Computed values

When Al substituting for Fe in FeCoSi4 [R-3m] (1 in 4) is calculated with MACE-MPA-0 (machine-learned potential), the substitutional energy is 2.29 eV. When a neutral germanium vacancy (V_{Ge}) in Si7Ge [P-43m] (32-atom supercell) is calculated with PBE, the average outward displacement of the defect's nearest neighbors is -0.131 Å and the largest displacement of a host atom is 0.131 Å.